First-principles data

r2SCAN gives Mn2Fe4Ga2C (space group P4/mmm) a log moment slope with log volume of 0.89 and a hydrostatic bulk modulus of 130 GPa.
r2SCAN predicts that TmCo₂Ge₂ (space group I4/mmm) (remark: 4f moments left out) has a log moment slope with log volume of 8.78 and a hydrostatic bulk modulus of 116 GPa.
r2SCAN gives YCoSn₂ (space group Cmcm) a log moment slope with log volume of 4.20 and a hydrostatic bulk modulus of 84.7 GPa.
r2SCAN predicts that Gd₂CoGa₈ (space group P4/mmm) has a log moment slope with log volume of 0.03 and a hydrostatic bulk modulus of 84.2 GPa.
r2SCAN gives Y₂FeIrAl₄ (space group Amm2) a log moment slope with log volume of 0.69 and a hydrostatic bulk modulus of 91.9 GPa.
r2SCAN gives ScMnPt₆ (space group P4/mmm) a log moment slope with log volume of 0.55 and a hydrostatic bulk modulus of 222 GPa.
r2SCAN predicts that Zr₄CoGa (space group P4/mcc) has a log moment slope with log volume of 3.65 and a hydrostatic bulk modulus of 113 GPa.
r2SCAN predicts that Fe₂Pd₉Au (space group P4/mmm) has a log moment slope with log volume of 0.08 and a hydrostatic bulk modulus of 181 GPa.
r2SCAN gives Ti₃RuTe₆ (space group R3̄) a log moment slope with log volume of 4.41 and a hydrostatic bulk modulus of 53.9 GPa.
r2SCAN+rVV10 gives AgMnTe₂ (space group P2₁/m) a log moment slope with log volume of 0.40 and a hydrostatic bulk modulus of 37.9 GPa.
r2SCAN predicts that V₄Mn₃Ga (space group Pmmm) has a log moment slope with log volume of 1.64 and a hydrostatic bulk modulus of 96.9 GPa.
r2SCAN gives Y2NiIr4Ge3 (space group P-4m2) a log moment slope with log volume of 10.7 and a hydrostatic bulk modulus of 178 GPa.
r2SCAN gives TiCrAl₆ (space group P4/mmm) a log moment slope with log volume of 1.41 and a hydrostatic bulk modulus of 110 GPa.
r2SCAN predicts that Cr₅Se₈ (space group C2/m) has a log moment slope with log volume of 0.51 and a hydrostatic bulk modulus of 56.1 GPa.
r2SCAN+rVV10 gives Y4TeS2 (space group R-3m) a log moment slope with log volume of 0.37 and a hydrostatic bulk modulus of 73.0 GPa.
r2SCAN gives TiNi₃Zn₂ (space group P3̄m1) a log moment slope with log volume of 3.70 and a hydrostatic bulk modulus of 172 GPa.
r2SCAN+U gives Sr3LaTi4O12 (space group Amm2) a log moment slope with log volume of 0.66 and a hydrostatic bulk modulus of 188 GPa.
r2SCAN gives Sc8CuAg2 (space group C2/m) a log moment slope with log volume of 0.77 and a hydrostatic bulk modulus of 70.7 GPa.
r2SCAN gives Zr₂PdCu (space group Amm2) a log moment slope with log volume of 1.31 and a hydrostatic bulk modulus of 134 GPa.
r2SCAN gives Ti₃Ag₂In₃ (space group Immm) a log moment slope with log volume of 3.20 and a hydrostatic bulk modulus of 98.8 GPa.
r2SCAN gives La₃Al₃Si (space group Imm2) a log moment slope with log volume of 1.21 and a hydrostatic bulk modulus of 55.6 GPa.
r2SCAN gives Pd₄Ag (space group R3̄m) a log moment slope with log volume of 0.56 and a hydrostatic bulk modulus of 165 GPa.
r2SCAN gives MoCuAl₂ (space group P4/mmm) a log moment slope with log volume of 1.64 and a hydrostatic bulk modulus of 161 GPa.
r2SCAN gives Hf₆MnGa₂ (space group P6̄2m) a log moment slope with log volume of 4.09 and a hydrostatic bulk modulus of 109 GPa.